Simulation summary

With rVV10, we obtain for Mo2W2Se7S (Cm) (remark: without LO-TO splitting) an ω_max(Γ) of 384 cm-1. Calculations on D022 Al3Ta (I4/mmm, No. 139) (+2% biaxial strain in the (001) plane) with EAM (force field) yield a strain energy Es of 3.703 meV atom⁻¹ and a mean in-plane normal stress in the tension-positive convention of 1.529 GPa. With DD-RSH-CAM, we obtain for Ag2Br6PTl (R-3, No. 148) a calculated direct band gap of 3.226 eV. Calculations on CuN2Ta (I4_1/amd, No. 141) with r²SCAN+SOC (remark: doubtful: it includes the strain energy of another functional's geometry) yield a formation enthalpy of -0.62 eV atom⁻¹. Calculations on NbMo4 (R-3m) with HSE06 yield a formation enthalpy of -0.08 eV atom⁻¹. Calculations on Sc2RhPd (P4/mmm) with HSE06 yield a bulk modulus B0 of 134 GPa. Calculations on PbCl4 (C2/c) (at 3 GPa) with PET-MAD-S 1.6+D3(BJ) (machine-learned potential) yield a minimum optical phonon frequency ω_min at the Γ point (imaginary modes negative) of 36.80 cm-1. Calculations on KSbSe2 (C2/c) (on the lattice of KSbS2) with r2SCAN yield an average nearest-neighbor distance of 2.726 angstrom and a mean Se-site bond distance (CN = 2) of 2.703 angstrom. With MS1, we obtain for LaSe2 (C2/m) a cell volume per atom of 29.8 Å^3/atom. Calculations on Li2GeTe3 (Imm2) with r2SCAN yield a minimum optical phonon frequency ω_min at the Γ point (imaginary modes negative) of 26.28 cm-1. With HSEsol, we obtain for Al4CuInO8 (R3m, No. 160) (remark: doubtful) a harmonic average of the effective mass of holes over crystal directions of 4.836 mₑ. Calculations on Fr2Tl2I3Br (Pm) with r2SCAN yield an average high-frequency dielectric constant of 3.525 and a mean long-wavelength refractive index of 1.877. Calculations on Al2CoNi (P4/mmm, No. 123) with PBEsol (remark: without LO-TO splitting) yield an ω_max(Γ) of 375 cm-1. Calculations on CsTe2V (C2/c, No. 15) with r²SCAN+rVV10 yield a magnetic moment per atom of 0.50 μB/atom. With PBEsol+U, we obtain for F6FeLi (P312, No. 149) (on the lattice of LiRuF6) (remark: without LO-TO splitting) an ω_max(Γ) of 662 cm-1. Calculations on C2NZr3 (I4/mmm, No. 139) with PET-OMAD-S (machine-learned potential) yield a bulk modulus B0 of 225 GPa.